First-principles data

Calculations on InY2Si2 in Pbam with r2SCAN meta-GGA yield a mean Bader effective charge Q_B of Y of 1.55 e, a mean Bader effective charge Q_B of In of -0.58 e and a mean Bader effective charge Q_B of Si of -1.26 e.
Calculations on InZr2Sb3 in P-4m2 with r2SCAN meta-GGA yield a mean Bader effective charge Q_B of Zr of 1.43 e, a mean Bader effective charge Q_B of In of -0.15 e and a mean Bader effective charge Q_B of Sb of -0.90 e.